Task: estimate the WC result for NiCoRu$_{2}$ (space group #10).
Answer: cell volume per atom 12.5 Å³ per atom